Computed values

| formula | system | theory | remark | result |
|---|---|---|---|---|
| M-phase (P21/c) HfO₂ (110) film with 8 layers of metal ions and vacuum on both sides | in-plane lattice relaxed, with areas as cut, bare | r2SCAN+rVV10 | this method missed its lab check | relative change in interlayer spacing from the bulk value for cation layers 1 and 2 (layer 1 at the surface, mean of the two faces) -17.3 %; relative change in interlayer spacing from the bulk value for cation layers 2 and 3 (layer 1 at the surface, mean of the two faces) 7.2 %; relative change in interlayer spacing from the bulk value for cation layers 3 and 4 (layer 1 at the surface, mean of the two faces) -5.0 %; relative change in interlayer spacing from the bulk value for cation layers 4 and 5 (layer 1 at the surface, mean of the two faces) 2.8 % |
| Pca2_1 Hf₀.₅Zr₀.₅O₂ (011) slab in vacuum (8 cation layers) | polar axis c, Hf and Zr in alternate planes, with 1 × (F⁻ added on the positive face and O replaced by F on the negative face) per 37 Å² cell | r2SCAN+rVV10 | not checked against measurements | cation layer 1–2 spacing change vs. bulk (layer 1 at the positive polar face) -21.5 %; cation layer 2–3 spacing change vs. bulk (layer 1 at the positive polar face) 10.1 %; cation layer 3–4 spacing change vs. bulk (layer 1 at the positive polar face) -3.1 %; cation layer 4–5 spacing change vs. bulk (layer 1 at the positive polar face) 2.5 %; cation layer 5–6 spacing change vs. bulk (layer 1 at the positive polar face) -2.2 %; cation layer 6–7 spacing change vs. bulk (layer 1 at the positive polar face) 4.5 % |
| a free-standing (011) film of 8 cation layers cut from monoclinic (P21/c) ZrO2 | with 3 × (O replaced by NH) on each face per 38 Å² cell | r2SCAN+rVV10 | not checked against measurements | relative change in interlayer spacing from the bulk value for cation layers 1 and 2 (layer 1 at the surface, mean of the two faces) -11.3 %; relative change in interlayer spacing from the bulk value for cation layers 2 and 3 (layer 1 at the surface, mean of the two faces) 1.5 %; relative change in interlayer spacing from the bulk value for cation layers 3 and 4 (layer 1 at the surface, mean of the two faces) -0.4 %; relative change in interlayer spacing from the bulk value for cation layers 4 and 5 (layer 1 at the surface, mean of the two faces) 0.4 % |
| freestanding (-201)-oriented film of θ-phase Al₂O₃ (C2/m, 8 cation layers thick) | indexed on a 11.8 × 2.9 × 5.6 Å cell, bare | r2SCAN+rVV10 | this method missed its lab check | relative change in interlayer spacing from the bulk value for cation layers 1 and 2 (layer 1 at the surface, mean of the two faces) -9.0 %; relative change in interlayer spacing from the bulk value for cation layers 2 and 3 (layer 1 at the surface, mean of the two faces) 0.6 %; relative change in interlayer spacing from the bulk value for cation layers 3 and 4 (layer 1 at the surface, mean of the two faces) -1.2 %; relative change in interlayer spacing from the bulk value for cation layers 4 and 5 (layer 1 at the surface, mean of the two faces) 0.4 % |
| unsupported slab model of β-Ga₂O₃(-201) built from 6 cation layers of the C2/m crystal | indexed on a 12.2 × 3.0 × 5.8 Å cell, 2×1 cell, with 2 HF taken up on each face per 45 Å² cell | r2SCAN+rVV10 | not checked against measurements | relative change in interlayer spacing from the bulk value for cation layers 1 and 2 (layer 1 at the surface, mean of the two faces) 5.5 %; relative change in interlayer spacing from the bulk value for cation layers 2 and 3 (layer 1 at the surface, mean of the two faces) -1.0 %; relative change in interlayer spacing from the bulk value for cation layers 3 and 4 (layer 1 at the surface, mean of the two faces) 1.0 % |
| substrate-free ultrathin film of anatase-type TiO₂ (parent space group I41/amd, (101) orientation, 6 cation layers) | 2×1 cell, bare | r2SCAN+rVV10 | this method missed its lab check | relative change in interlayer spacing from the bulk value for cation layers 1 and 2 (layer 1 at the surface, mean of the two faces) 0.3 %; relative change in interlayer spacing from the bulk value for cation layers 2 and 3 (layer 1 at the surface, mean of the two faces) -0.3 %; relative change in interlayer spacing from the bulk value for cation layers 3 and 4 (layer 1 at the surface, mean of the two faces) -0.3 % |
| (0001)-cut slab of B4 (wurtzite, P63mc) GaN with 10 cationic layers and vacuum on both sides | 2×2 cell, with 3 × (F⁻ added on the positive face and H⁺ added on the negative face) per 35 Å² cell | r2SCAN+rVV10 | not checked against measurements | cation layer 1–2 spacing change vs. bulk (layer 1 at the positive polar face) -0.1 %; cation layer 2–3 spacing change vs. bulk (layer 1 at the positive polar face) 0.1 %; cation layer 3–4 spacing change vs. bulk (layer 1 at the positive polar face) 0.0 %; cation layer 4–5 spacing change vs. bulk (layer 1 at the positive polar face) 0.0 %; cation layer 5–6 spacing change vs. bulk (layer 1 at the positive polar face) 0.0 %; cation layer 6–7 spacing change vs. bulk (layer 1 at the positive polar face) -0.1 % |
| isolated slab of 6 cation layers cleaved from bulk rutile SnO₂ (P42/mnm) along the (100) plane | 2×1 cell, with 1 × (O replaced by 2 F) on each face per 30 Å² cell | r2SCAN+rVV10 | not checked against measurements | relative change in interlayer spacing from the bulk value for cation layers 1 and 2 (layer 1 at the surface, mean of the two faces) 0.3 %; relative change in interlayer spacing from the bulk value for cation layers 2 and 3 (layer 1 at the surface, mean of the two faces) 0.2 %; relative change in interlayer spacing from the bulk value for cation layers 3 and 4 (layer 1 at the surface, mean of the two faces) 0.2 % |